r2SCAN meta-GGA predicts that Sc2HfN3 (P-3m1) has a mean atomic volume of 11.4 A^3/atom.
DFT (PBEsol) predicts that ordered Zn0.5Cd0.5O (P4/mmm) has a mean atomic volume of 11.5 A^3/atom.
SevenNet-0 (machine-learned potential) gives ordered CoGeS0.5Te1.5 (R3m) a mean atomic volume of 22.5 A^3/atom.
r2SCAN meta-GGA gives TaInO2 (R-3m) a mean atomic volume of 14.7 A^3/atom.
r2SCAN meta-GGA gives Heusler ZrPd2Al (+1% equibiaxial strain in (001)) a mean atomic volume of 16.6 A^3/atom.
r2SCAN meta-GGA gives SrZrN2 (R-3m) (+1.2% biaxial strain in the (0001) plane) a mean atomic volume of 14.9 A^3/atom.
BEEF-vdW predicts that GaBr2I (P-1) (under an applied pressure of 4 GPa) has a mean atomic volume of 30.5 A^3/atom.
SCAN+rVV10 predicts that TaAu (Cmme) (under an applied pressure of 10 GPa) has a mean atomic volume of 16.3 A^3/atom.